Computed values

formula; symmetry; case; theory; calculated E_gap [eV]
Ag₆CdGa; #123; at the lattice parameters of Ag₆ZnGa; DFT (LDA); 0.00
Ag₂PdAuSn₂; #129; at the lattice parameters of Cu₂PdAuSn₂; hybrid DFT (HSE06); 0.00